- adlayer of dmap on Ni/Si-terminated NiSi(111), 1.54 nm² cell, dmap: 1-dimethylamino-2-propoxide: rev-vdW-DF2 work function Φ at 2.6 nm⁻² 3.01 eV, layer-averaged Bader charge of the adsorbates at a surface density of 2.6 nm⁻² -0.79 e, work function Φ at 3.9 nm⁻² 2.98 eV, layer-averaged Bader charge of the adsorbates at a surface density of 3.9 nm⁻² -0.84 e
- Cu (Fm-3m), free-standing 3.92 nm thick (111) film, 19-layer slab: RPBE on rescaled r2SCAN geometries (remark: this method missed its lab check on elements' work functions) electron work function 4.58 eV
- layer of adsorbed C5H5 on an Ir(211) slab, surface cell area 1.09 nm²: rev-vdW-DF2 (remark: a forced packing, past saturation) work function Φ at 4.6 nm⁻² 4.05 eV, layer-averaged Bader charge of the adsorbates at a surface density of 4.6 nm⁻² -0.25 e, work function Φ at 5.5 nm⁻² 4.38 eV, layer-averaged Bader charge of the adsorbates at a surface density of 5.5 nm⁻² -0.19 e
- Mo(100) slab, initially bare, with S surface coverage of 10.1 atoms per square nanometre, 0.79 nm² surface cell: rev-vdW-DF2//r2SCAN+rVV10 (remark: r2SCAN+rVV10 missed its lab check on level shifts; r2SCAN+rVV10's magnetism here may be an artefact) E_vac − E_F 4.83 eV, work function change upon surface modification 0.47 eV
- RuAl (Pm-3m), free-standing 1.05 nm thick (110) film, 5-atomic-layer slab, ordered Cl adsorption on the top side at a coverage of 7.9 × 10¹⁴ atoms/cm²: DFT-r2SCAN (remark: this method missed its lab check on elements' work functions; magnetic here, unlike the bulk, perhaps spuriously) mean work function φ (upper and lower surfaces) 4.73 eV
- Mo atom adsorbed on divacancy-defective free-standing graphene, adsorption configuration, supercell of 70 atoms excluding the adatom: r2SCAN+rVV10 work function on the adatom side of the sheet 4.15 eV
- 1,3-cyclohexadiene adsorbed on Ru(0001), 1.59 nm² cell, chd: 1,3-cyclohexadiene: rev-vdW-DF2 (remark: at best metastable in rev-vdW-DF2; a forced packing, past saturation) work function Φ at 5.0 nm⁻² 3.28 eV, layer-averaged Bader charge of the adsorbates at a surface density of 5.0 nm⁻² -0.35 e
- adlayer of atomic Ni on Ni-terminated δ-Ni2Si(100) (axes b < a < c), surface cell area 1.05 nm²: rev-vdW-DF2 (remark: the surface itself rearranges; lies above a mixture of thinner and denser layers in rev-vdW-DF2) work function Φ at 19.1 nm⁻² 4.98 eV, layer-averaged Bader charge of the adsorbates at a surface density of 19.1 nm⁻² -0.09 e
- CH adlayer on the Si-terminated (10-11) surface of hexagonal MoSi2, surface cell area 1.07 nm²: rev-vdW-DF2 (remark: the surface itself rearranges) work function Φ at 7.5 nm⁻² 3.99 eV, layer-averaged Bader charge of the adsorbates at a surface density of 7.5 nm⁻² -1.77 e, work function Φ at 9.4 nm⁻² 3.71 eV, layer-averaged Bader charge of the adsorbates at a surface density of 9.4 nm⁻² -1.76 e, work function Φ at 12.2 nm⁻² 4.12 eV, layer-averaged Bader charge of the adsorbates at a surface density of 12.2 nm⁻² -1.76 e
- adlayer of EtCp on Si-terminated CoSi2(111), surface cell area 1.49 nm²: rev-vdW-DF2 (remark: lies above a mixture of thinner and denser layers in rev-vdW-DF2) work function Φ at 3.4 nm⁻² 3.71 eV, layer-averaged Bader charge of the adsorbates at a surface density of 3.4 nm⁻² -0.96 e
- F-covered NiSi2(111) surface with Si termination (atomic F adlayer), surface cell area 1.15 nm²: rev-vdW-DF2 (remark: the surface itself rearranges; at best metastable in rev-vdW-DF2; may be far too high, as forms that rebuild the surface were set aside) work function Φ at 15.6 nm⁻² 6.83 eV, layer-averaged Bader charge of the adsorbates at a surface density of 15.6 nm⁻² -0.83 e
- initially bare Al(100), after adsorbing 25.1 F per nm², 1.27 nm² cell: r2SCAN+rVV10 (remark: a rebuilt layer, which a real surface needn't reach; this method missed its lab check on level shifts) E_vac − E_F 4.60 eV, work function change upon surface modification 0.18 eV
- CO overlayer on CsCl-structured RuSi(110) with both Ru and Si exposed, surface cell area 0.97 nm²: rev-vdW-DF2 work function Φ at 1.0 nm⁻² 5.28 eV, layer-averaged Bader charge of the adsorbates at a surface density of 1.0 nm⁻² -0.20 e, work function Φ at 4.1 nm⁻² 5.64 eV, layer-averaged Bader charge of the adsorbates at a surface density of 4.1 nm⁻² -0.19 e, work function Φ at 6.2 nm⁻² 5.67 eV, layer-averaged Bader charge of the adsorbates at a surface density of 6.2 nm⁻² -0.19 e
- Co (Fm-3m), free-standing 1.4 nm thick (111) film, 7-layer slab: r2SCAN on rescaled PBEsol geometries (remark: this method missed its lab check on elements' work functions) electron work function 5.10 eV